PbSn3MgSe3Te2 (Cm, #8)
functional: GGA-PBE
remark: doubtful: the gap is so narrow that the bands may be inverted
hole mass (harmonic mean over directions): 0.127 m_e

rocksalt BaTe
functional: LDA
hole mass (harmonic mean over directions): 0.343 m_e

ordered In0.6Al0.4P (Imm2, #44)
functional: revPBE
hole mass (harmonic mean over directions): 0.423 m_e

In9Al2GaSe12 (P31m)
functional: PBE+D3(BJ)
hole mass (harmonic mean over directions): 0.186 m_e
energy of mixing from In3GaSe4 and In3AlSe4 in the P3m1 structure: -1.595 meV/atom

ordered SiTe1.5S0.5 (C2, #5)
functional: GGA-PBE
hole mass (harmonic mean over directions): 0.799 m_e
shear modulus (Hill average): 11.08 GPa
Young's modulus (Hill average): 26.85 GPa
highest zone-centre vibration of the computed cell: 456.0 cm⁻¹
energy of mixing from SiS2 and SiTe2 in the I-42d structure: 20.23 meV/atom
Poisson's ratio (Hill average): 0.211

MgCd2ZnTe3S (P1)
functional: GGA-PBEsol
hole mass (harmonic mean over directions): 0.240 m_e
energy of mixing from MgCd2ZnTe4 and MgCd2ZnS4 in the I-4 structure: 18.14 meV/atom

ordered WS1.5Se0.5 (Cm, #8), freestanding sheet, 1 layer
functional: PBE+D3(BJ)
hole mass (harmonic mean over directions): 0.436 m_e

Ga2In2SSe3 (Cm, #8)
functional: r2SCAN+D3(BJ)
hole mass (harmonic mean over directions): 0.284 m_e

TiZr2HfS6O2 (C2, #5)
functional: GGA-PBEsol
hole mass (harmonic mean over directions): 0.707 m_e

In3Se2S (Cm), sheet, 2 layers
functional: optB88-vdW
remark: doubtful
hole mass (harmonic mean over directions): 1.836 m_e

InGaSe2 (Pm)
functional: PBE+D3(BJ)
hole mass (harmonic mean over directions): 0.146 m_e
shear modulus (Hill average): 17.07 GPa
Young's modulus (Hill average): 42.75 GPa
highest zone-centre vibration of the computed cell: 261.2 cm⁻¹
energy of mixing from InSe and GaSe in the R3m structure: 12.09 meV/atom

Be2Zn4Te2SSe3 (Cm)
functional: GGA-PBEsol
hole mass (harmonic mean over directions): 0.261 m_e
energy of mixing from Be2Zn4S3Se3 and Be2Zn4Te3Se3 in the P1 structure: 40.93 meV/atom